Relaxed structures from a DFT study of Fe on Ir's site at the 1/2⟨110⟩ 60° dislocation in Ir (Fm-3m)

They can include metastable forms and reference structures, such as a clean host or a free molecule. Learned potentials proposed many of the starting structures, and made any amorphous part.

The defect in the dipole's cell (FeIr629, net moment 2.3 μB), relaxed in PBEsol with the first 429 atoms held:
630
Lattice="41.2196 0 -0.6772 1.2199 26.5685 0.7014 0 0 8.1259" pbc="T T T"
Ir 29.19 1.041 -0.292
Ir 24.336 1.26 -0.314
Ir 26.027 3.374 -0.24
Ir 27.737 5.492 -0.171
Ir 22.82 5.698 -0.175
Ir 24.94 7.872 -0.109
Ir 20.484 8.04 -0.073
Ir 26.536 10.019 -0.053
Ir 41.806 18.627 -0.056
Ir 16.011 7.983 0.024
Ir 21.998 10.23 -0.01
Ir 28.119 12.183 -0.007
Ir 23.564 12.403 0.025
Ir 29.71 14.351 0.036
Ir 17.475 10.246 0.074
Ir 19.005 12.484 0.07
Ir 25.146 14.57 0.064
Ir 15.953 14.682 0.139
Ir 20.551 14.695 0.09
Ir 31.289 16.51 0.081
Ir 26.728 16.74 0.107
Ir 22.118 16.889 0.12
Ir 37.31 18.581 0.092
Ir 32.864 18.65 0.14
Ir 12.946 10.178 0.213
Ir 14.444 12.432 0.158
Ir 11.351 14.57 0.23
Ir 28.342 18.902 0.157
Ir 23.715 19.074 0.159
Ir 35.217 20.875 0.216
Ir 30.177 21.048 0.21
Ir 25.382 21.24 0.206
Ir 11.497 7.925 0.259
Ir 9.859 12.287 0.304
Ir 40.238 20.882 0.269
Ir 36.831 23.016 0.337
Ir 31.897 23.159 0.285
Ir 27.056 23.379 0.269
Ir 28.732 25.497 0.338
Ir 23.893 25.694 0.313
Ir 8.376 9.992 0.387
Ir 6.76 14.384 0.36
Ir 3.665 16.476 0.445
Ir 33.594 25.281 0.363
Ir 41.779 23.073 0.463
Ir 7.292 1.122 0.678
Ir 8.803 3.365 0.669
Ir 10.305 5.602 0.677
Ir 12.145 1.304 0.775
Ir 17.028 1.386 0.948
Ir 13.699 3.519 0.879
Ir 21.9 1.357 1.022
Ir 18.641 3.585 1.041
Ir 26.766 1.15 1.052
Ir 28.447 3.265 1.122
Ir 23.597 3.489 1.104
Ir 15.245 5.711 1.092
Ir 25.317 5.599 1.183
Ir 20.22 5.746 1.175
Ir 27.206 7.746 1.238
Ir 18.258 8.008 1.315
Ir 22.705 7.995 1.259
Ir 24.265 10.141 1.319
Ir 3.972 20.985 1.343
Ir 19.733 10.259 1.379
Ir 25.842 12.299 1.363
Ir 21.284 12.469 1.398
Ir 27.432 14.466 1.405
Ir 22.851 14.649 1.43
Ir 39.549 18.618 1.397
Ir 5.482 23.209 1.39
Ir 6.988 25.452 1.382
Ir 13.752 7.978 1.495
Ir 15.216 10.219 1.49
Ir 16.726 12.467 1.462
Ir 13.652 14.636 1.533
Ir 18.251 14.704 1.465
Ir 29.015 16.632 1.451
Ir 24.428 16.827 1.468
Ir 15.171 16.891 1.512
Ir 19.802 16.921 1.481
Ir 35.088 18.574 1.476
Ir 30.62 18.785 1.506
Ir 12.038 19.034 1.535
Ir 26.037 19 1.513
Ir 16.707 19.131 1.51
Ir 21.382 19.122 1.511
Ir 8.789 21.141 1.481
Ir 13.537 21.285 1.504
Ir 18.272 21.353 1.531
Ir 10.291 23.387 1.456
Ir 15.081 23.522 1.514
Ir 11.82 25.629 1.454
Ir 12.154 12.372 1.579
Ir 9.054 14.484 1.645
Ir 10.546 16.768 1.584
Ir 7.398 18.868 1.626
Ir 32.638 20.94 1.566
Ir 37.769 20.859 1.583
Ir 27.77 21.151 1.564
Ir 23.007 21.306 1.554
Ir 29.471 23.274 1.63
Ir 24.653 23.467 1.613
Ir 19.867 23.557 1.579
Ir 16.652 25.742 1.564
Ir 21.483 25.749 1.647
Ir 9.222 7.81 1.74
Ir 10.664 10.097 1.656
Ir 7.565 12.187 1.735
Ir 5.95 16.577 1.71
Ir 39.316 23.04 1.737
Ir 34.341 23.053 1.656
Ir 31.159 25.386 1.703
Ir 26.309 25.604 1.682
Ir 2.84 18.652 1.851
Ir 9.719 1.218 2.072
Ir 11.224 3.461 2.081
Ir 14.583 1.353 2.225
Ir 19.468 1.397 2.347
Ir 16.165 3.555 2.34
Ir 12.782 5.647 2.277
Ir 29.19 1.041 2.416
Ir 24.336 1.26 2.395
Ir 21.138 3.581 2.435
Ir 1.477 20.935 2.418
Ir 26.027 3.374 2.469
Ir 27.737 5.492 2.538
Ir 17.706 5.741 2.507
Ir 22.82 5.698 2.534
Ir 24.94 7.872 2.6
Ir 20.484 8.04 2.636
Ir 16.011 7.983 2.732
Ir 26.536 10.019 2.656
Ir 21.998 10.23 2.698
Ir 28.119 12.183 2.702
Ir 23.564 12.403 2.733
Ir 29.71 14.351 2.745
Ir 41.806 18.627 2.653
Ir 3.046 23.114 2.665
Ir 17.475 10.246 2.783
Ir 19.005 12.484 2.778
Ir 25.146 14.57 2.772
Ir 15.953 14.682 2.848
Ir 20.551 14.695 2.799
Ir 31.289 16.51 2.79
Ir 26.728 16.74 2.816
Ir 17.486 16.921 2.847
Ir 22.118 16.889 2.828
Ir 37.31 18.581 2.8
Ir 32.864 18.65 2.849
Ir 6.395 21.055 2.807
Ir 11.166 21.22 2.848
Ir 7.888 23.301 2.78
Ir 12.688 23.464 2.837
Ir 9.407 25.544 2.772
Ir 12.946 10.178 2.922
Ir 14.444 12.432 2.867
Ir 11.351 14.57 2.938
Ir 12.857 16.839 2.896
Ir 28.342 18.902 2.866
Ir 9.711 18.96 2.923
Ir 14.371 19.093 2.871
Ir 19.045 19.142 2.863
Ir 23.715 19.074 2.867
Ir 35.217 20.875 2.925
Ir 30.177 21.048 2.919
Ir 25.382 21.24 2.915
Ir 15.905 21.333 2.87
Ir 20.639 21.343 2.898
Ir 17.475 23.554 2.904
Ir 14.233 25.7 2.857
Ir 11.497 7.925 2.968
Ir 9.859 12.287 3.013
Ir 8.244 16.68 2.993
Ir 40.238 20.882 2.977
Ir 36.831 23.016 3.045
Ir 31.897 23.159 2.993
Ir 27.056 23.379 2.977
Ir 22.258 23.529 2.953
Ir 28.732 25.497 3.046
Ir 23.893 25.694 3.022
Ir 19.07 25.762 2.969
Ir 8.376 9.992 3.096
Ir 6.76 14.384 3.069
Ir 5.106 18.754 3.079
Ir 33.594 25.281 3.072
Ir 3.665 16.476 3.154
Ir 41.779 23.073 3.171
Ir 7.292 1.122 3.386
Ir 8.803 3.365 3.377
Ir 10.305 5.602 3.386
Ir 12.145 1.304 3.484
Ir 13.699 3.519 3.587
Ir 17.028 1.386 3.657
Ir 21.9 1.357 3.731
Ir 18.641 3.585 3.749
Ir 26.766 1.15 3.761
Ir 28.447 3.265 3.831
Ir 23.597 3.489 3.813
Ir 15.245 5.711 3.801
Ir 25.317 5.599 3.892
Ir 20.22 5.746 3.883
Ir 27.206 7.746 3.947
Ir 18.258 8.008 4.023
Ir 22.705 7.995 3.968
Ir 24.265 10.141 4.028
Ir 19.733 10.259 4.088
Ir 25.842 12.299 4.071
Ir 21.284 12.469 4.106
Ir 27.432 14.466 4.114
Ir 22.851 14.649 4.139
Ir 39.549 18.618 4.106
Ir 3.972 20.985 4.051
Ir 5.482 23.209 4.098
Ir 6.988 25.452 4.091
Ir 13.752 7.978 4.203
Ir 15.216 10.219 4.199
Ir 16.726 12.467 4.17
Ir 13.652 14.636 4.241
Ir 18.251 14.704 4.174
Ir 29.015 16.632 4.16
Ir 24.428 16.827 4.177
Ir 15.171 16.891 4.221
Ir 19.802 16.921 4.19
Ir 35.088 18.574 4.184
Ir 30.62 18.785 4.215
Ir 12.038 19.034 4.244
Ir 26.037 19 4.222
Ir 16.707 19.132 4.218
Ir 21.382 19.122 4.219
Ir 8.789 21.141 4.19
Ir 13.537 21.285 4.213
Ir 18.272 21.353 4.239
Ir 10.291 23.387 4.164
Ir 15.081 23.522 4.222
Ir 11.82 25.629 4.163
Ir 12.154 12.372 4.288
Ir 10.546 16.768 4.292
Ir 7.398 18.868 4.335
Ir 32.638 20.94 4.275
Ir 37.769 20.859 4.292
Ir 27.77 21.151 4.273
Ir 23.007 21.306 4.263
Ir 29.471 23.274 4.339
Ir 24.653 23.467 4.322
Ir 19.867 23.557 4.287
Ir 16.652 25.742 4.273
Ir 9.222 7.81 4.449
Ir 10.664 10.097 4.365
Ir 7.565 12.187 4.444
Ir 9.054 14.484 4.353
Ir 5.95 16.577 4.419
Ir 39.316 23.04 4.446
Ir 34.341 23.053 4.365
Ir 31.159 25.386 4.411
Ir 26.309 25.604 4.39
Ir 21.483 25.749 4.355
Ir 2.84 18.652 4.56
Ir 9.719 1.218 4.78
Ir 11.224 3.461 4.79
Ir 14.583 1.353 4.933
Ir 16.165 3.555 5.048
Ir 12.782 5.647 4.985
Ir 29.19 1.041 5.125
Ir 24.336 1.26 5.103
Ir 19.468 1.397 5.056
Ir 21.138 3.581 5.144
Ir 1.477 20.935 5.127
Ir 26.027 3.374 5.178
Ir 27.737 5.492 5.246
Ir 17.706 5.741 5.216
Ir 22.82 5.698 5.243
Ir 24.94 7.872 5.308
Ir 20.484 8.04 5.344
Ir 16.011 7.983 5.441
Ir 26.536 10.019 5.365
Ir 21.998 10.23 5.407
Ir 28.119 12.183 5.411
Ir 23.564 12.403 5.442
Ir 41.806 18.627 5.361
Ir 3.046 23.114 5.374
Ir 17.475 10.246 5.492
Ir 19.005 12.484 5.487
Ir 29.71 14.351 5.454
Ir 25.146 14.57 5.481
Ir 20.551 14.695 5.508
Ir 31.289 16.51 5.499
Ir 26.728 16.74 5.525
Ir 22.118 16.889 5.537
Ir 37.31 18.581 5.509
Ir 6.395 21.055 5.516
Ir 7.888 23.301 5.489
Ir 12.688 23.464 5.546
Ir 9.407 25.544 5.481
Ir 12.946 10.178 5.63
Ir 14.444 12.432 5.576
Ir 11.351 14.57 5.647
Ir 15.953 14.682 5.556
Ir 12.857 16.839 5.605
Ir 17.486 16.921 5.556
Ir 32.864 18.65 5.557
Ir 28.342 18.902 5.574
Ir 9.711 18.96 5.631
Ir 14.371 19.093 5.58
Ir 19.045 19.142 5.572
Ir 23.715 19.074 5.576
Ir 35.217 20.875 5.634
Ir 30.177 21.048 5.628
Ir 11.166 21.22 5.557
Ir 25.382 21.24 5.623
Ir 15.905 21.333 5.579
Ir 20.639 21.343 5.607
Ir 17.475 23.554 5.613
Ir 14.233 25.7 5.565
Ir 11.497 7.925 5.676
Ir 9.859 12.287 5.722
Ir 8.244 16.68 5.702
Ir 40.238 20.882 5.686
Ir 31.897 23.159 5.702
Ir 27.056 23.379 5.686
Ir 22.258 23.529 5.662
Ir 23.893 25.694 5.73
Ir 19.07 25.762 5.678
Ir 8.376 9.992 5.804
Ir 6.76 14.384 5.778
Ir 5.106 18.754 5.788
Ir 36.831 23.016 5.754
Ir 33.594 25.281 5.78
Ir 28.732 25.497 5.755
Ir 3.665 16.476 5.862
Ir 41.779 23.073 5.88
Ir 7.292 1.122 6.095
Ir 8.803 3.365 6.086
Ir 10.305 5.602 6.094
Ir 12.145 1.304 6.192
Ir 13.699 3.519 6.296
Ir 17.028 1.386 6.366
Ir 21.9 1.357 6.439
Ir 26.766 1.15 6.47
Ir 28.447 3.265 6.539
Ir 23.597 3.489 6.521
Ir 18.641 3.585 6.458
Ir 15.245 5.711 6.509
Ir 25.317 5.599 6.6
Ir 20.22 5.746 6.592
Ir 27.206 7.746 6.655
Ir 18.258 8.008 6.732
Ir 22.705 7.995 6.677
Ir 24.265 10.141 6.737
Ir 19.733 10.259 6.796
Ir 25.842 12.299 6.78
Ir 21.284 12.469 6.815
Ir 27.432 14.466 6.823
Ir 22.851 14.649 6.848
Ir 39.549 18.618 6.814
Ir 3.972 20.985 6.76
Ir 5.482 23.209 6.807
Ir 6.988 25.452 6.799
Ir 13.752 7.978 6.912
Ir 15.216 10.219 6.908
Ir 16.726 12.467 6.879
Ir 18.251 14.704 6.882
Ir 29.015 16.632 6.869
Ir 24.428 16.827 6.886
Ir 15.171 16.891 6.929
Ir 19.802 16.921 6.899
Ir 35.088 18.574 6.893
Ir 30.62 18.785 6.923
Ir 26.037 19 6.931
Ir 16.707 19.132 6.927
Ir 21.382 19.122 6.928
Ir 8.789 21.141 6.899
Ir 13.537 21.285 6.922
Ir 18.272 21.353 6.948
Ir 10.291 23.387 6.873
Ir 15.081 23.522 6.931
Ir 11.82 25.629 6.871
Ir 12.154 12.372 6.997
Ir 13.652 14.636 6.95
Ir 10.546 16.768 7.001
Ir 7.398 18.868 7.043
Ir 12.038 19.034 6.952
Ir 32.638 20.94 6.983
Ir 37.769 20.859 7.001
Ir 27.77 21.151 6.981
Ir 23.007 21.306 6.971
Ir 29.471 23.274 7.048
Ir 24.653 23.467 7.03
Ir 19.867 23.557 6.996
Ir 16.652 25.742 6.982
Ir 10.664 10.097 7.074
Ir 9.054 14.484 7.062
Ir 5.95 16.577 7.128
Ir 34.341 23.053 7.074
Ir 31.159 25.386 7.12
Ir 26.309 25.604 7.099
Ir 21.483 25.749 7.064
Ir 9.222 7.81 7.158
Ir 7.565 12.187 7.153
Ir 39.316 23.04 7.155
Ir 2.84 18.652 7.269
Ir 9.719 1.218 7.489
Ir 11.224 3.461 7.498
Ir 14.583 1.353 7.642
Ir 12.782 5.647 7.694
Ir 19.468 1.397 7.765
Ir 16.165 3.555 7.757
Ir 1.477 20.935 7.836
Ir 21.138 3.581 7.852
Ir 17.706 5.741 7.925
Ir 3.046 23.114 8.083
Ir 6.395 21.055 8.225
Ir 7.888 23.301 8.198
Ir 9.407 25.544 8.19
Ir 12.857 16.839 8.313
Ir 17.486 16.921 8.265
Ir 9.711 18.96 8.34
Ir 14.371 19.093 8.289
Ir 19.045 19.142 8.28
Ir 11.166 21.22 8.266
Ir 15.905 21.333 8.287
Ir 20.639 21.343 8.316
Ir 12.688 23.464 8.254
Ir 17.475 23.554 8.321
Ir 14.233 25.7 8.274
Ir 8.244 16.68 8.411
Ir 22.258 23.529 8.371
Ir 19.07 25.762 8.387
Ir 5.106 18.754 8.497
Ir 34.024 0.878 -0.261
Ir 38.847 0.858 -0.192
Ir 35.644 3.058 -0.194
Ir 30.854 3.17 -0.224
Ir 32.513 5.323 -0.163
Ir 40.425 3.073 -0.132
Ir 37.26 5.27 -0.142
Ir 34.153 7.499 -0.118
Fe 38.822 7.469 -0.115
Ir 29.503 7.64 -0.12
Ir 35.741 9.689 -0.085
Ir 40.357 9.687 -0.11
Ir 31.116 9.809 -0.073
Ir 37.294 11.898 -0.063
Ir 38.824 14.128 -0.053
Ir 40.341 16.377 -0.073
Ir 32.694 11.982 -0.032
Ir 34.266 14.156 0.004
Ir 35.823 16.352 0.029
Ir 5.27 12.09 0.448
Ir 38.462 25.214 0.426
Ir 2.268 7.55 0.544
Ir 6.921 7.705 0.468
Ir 3.771 9.81 0.504
Ir 2.169 14.206 0.517
Ir 2.461 0.951 0.603
Ir 3.995 3.191 0.607
Ir 0.753 5.307 0.563
Ir 5.504 5.437 0.586
Ir 0.67 11.951 0.553
Ir 36.432 0.847 1.12
Ir 31.609 0.943 1.074
Ir 33.252 3.098 1.144
Ir 38.036 3.052 1.185
Ir 34.884 5.277 1.198
Ir 39.605 5.284 1.214
Ir 30.131 5.397 1.186
Ir 36.506 7.469 1.224
Ir 41.137 7.497 1.222
Ir 31.82 7.557 1.234
Ir 38.057 9.665 1.248
Ir 33.424 9.735 1.276
Ir 28.819 9.904 1.289
Ir 34.994 11.921 1.308
Ir 39.59 11.909 1.264
Ir 30.402 12.073 1.334
Ir 36.546 14.123 1.335
Ir 41.103 14.16 1.256
Ir 38.083 16.353 1.339
Ir 2.13 25.279 1.271
Ir 31.987 14.239 1.376
Ir 33.558 16.403 1.414
Ir 36.026 25.219 1.743
Ir 6.078 9.894 1.807
Ir 4.465 14.287 1.794
Ir 40.907 25.242 1.844
Ir 0.048 0.888 1.903
Ir 1.598 3.122 1.933
Ir 3.127 5.364 1.928
Ir 4.602 7.619 1.871
Ir 1.458 9.745 1.894
Ir 2.972 12.011 1.861
Ir 1.386 16.41 1.887
Ir 4.874 1.032 1.997
Ir 6.398 3.275 1.99
Ir 7.891 5.522 1.958
Ir 34.02 0.874 2.447
Ir 38.847 0.856 2.516
Ir 35.645 3.059 2.514
Ir 30.854 3.17 2.485
Ir 32.511 5.322 2.545
Ir 40.427 3.073 2.574
Ir 37.252 5.261 2.563
Ir 34.152 7.5 2.588
Ir 38.822 7.469 2.573
Ir 29.504 7.64 2.59
Ir 35.74 9.69 2.624
Ir 40.362 9.696 2.595
Ir 31.115 9.809 2.636
Ir 37.293 11.9 2.645
Ir 40.341 16.377 2.635
Ir 32.694 11.982 2.676
Ir 38.825 14.131 2.656
Ir 34.266 14.156 2.713
Ir 35.824 16.35 2.738
Ir 4.557 25.357 2.693
Ir 38.462 25.214 3.134
Ir 6.92 7.704 3.178
Ir 3.772 9.812 3.212
Ir 5.27 12.091 3.156
Ir 2.171 14.21 3.226
Ir 2.462 0.951 3.312
Ir 3.995 3.191 3.315
Ir 0.755 5.305 3.273
Ir 5.504 5.436 3.295
Ir 2.269 7.549 3.251
Ir 0.669 11.949 3.261
Ir 36.432 0.848 3.828
Ir 31.609 0.943 3.783
Ir 33.253 3.098 3.852
Ir 38.036 3.054 3.896
Ir 34.884 5.277 3.909
Ir 39.615 5.269 3.936
Ir 30.132 5.397 3.894
Ir 36.488 7.472 3.946
Ir 41.154 7.494 3.944
Ir 31.829 7.557 3.943
Ir 33.423 9.738 3.985
Ir 38.05 9.678 3.968
Ir 28.819 9.905 3.998
Ir 34.992 11.922 4.018
Ir 39.589 11.909 3.975
Ir 30.401 12.073 4.043
Ir 36.548 14.113 4.043
Ir 41.104 14.158 3.964
Ir 38.083 16.353 4.047
Ir 2.13 25.28 3.98
Ir 31.987 14.239 4.084
Ir 33.557 16.403 4.123
Ir 6.078 9.893 4.516
Ir 4.465 14.287 4.503
Ir 36.026 25.219 4.452
Ir 0.043 0.897 4.612
Ir 1.602 3.121 4.642
Ir 3.129 5.361 4.637
Ir 4.593 7.619 4.58
Ir 1.457 9.744 4.604
Ir 2.971 12.01 4.569
Ir 1.386 16.41 4.596
Ir 40.907 25.242 4.552
Ir 4.875 1.032 4.705
Ir 6.398 3.274 4.699
Ir 7.891 5.521 4.667
Ir 34.02 0.874 5.155
Ir 38.847 0.855 5.226
Ir 35.645 3.06 5.225
Ir 30.854 3.169 5.194
Ir 40.428 3.072 5.287
Ir 32.51 5.322 5.254
Ir 37.251 5.261 5.279
Ir 34.151 7.5 5.301
Ir 38.821 7.468 5.323
Ir 29.505 7.64 5.297
Ir 35.74 9.689 5.331
Ir 40.362 9.695 5.311
Ir 31.115 9.809 5.345
Ir 40.341 16.377 5.344
Ir 37.294 11.898 5.356
Ir 32.694 11.982 5.386
Ir 38.825 14.131 5.365
Ir 34.266 14.156 5.421
Ir 35.824 16.351 5.445
Ir 4.558 25.357 5.402
Ir 38.462 25.214 5.843
Ir 6.919 7.704 5.885
Ir 3.772 9.812 5.921
Ir 5.27 12.091 5.865
Ir 2.171 14.21 5.934
Ir 2.462 0.951 6.02
Ir 3.995 3.191 6.025
Ir 0.755 5.306 5.979
Ir 5.504 5.436 6.003
Ir 2.27 7.549 5.963
Ir 0.669 11.949 5.972
Ir 36.432 0.847 6.536
Ir 31.609 0.943 6.492
Ir 33.251 3.098 6.56
Ir 38.036 3.052 6.606
Ir 34.884 5.277 6.619
Ir 30.131 5.397 6.603
Ir 39.607 5.28 6.656
Ir 36.504 7.469 6.667
Ir 41.137 7.497 6.665
Ir 31.82 7.557 6.652
Ir 33.424 9.735 6.693
Ir 38.058 9.661 6.69
Ir 28.819 9.904 6.706
Ir 34.994 11.922 6.726
Ir 39.589 11.909 6.685
Ir 41.103 14.16 6.672
Ir 2.129 25.28 6.687
Ir 30.402 12.073 6.752
Ir 36.546 14.122 6.753
Ir 31.987 14.239 6.793
Ir 33.558 16.403 6.831
Ir 38.083 16.353 6.756
Ir 6.078 9.894 7.224
Ir 4.465 14.287 7.212
Ir 36.027 25.219 7.161
Ir 0.048 0.888 7.321
Ir 3.127 5.364 7.345
Ir 4.602 7.619 7.288
Ir 1.458 9.745 7.314
Ir 2.972 12.011 7.277
Ir 1.386 16.41 7.305
Ir 40.907 25.242 7.261
Ir 4.874 1.032 7.414
Ir 1.598 3.122 7.351
Ir 6.398 3.275 7.407
Ir 7.891 5.522 7.375
Ir 4.558 25.357 8.11
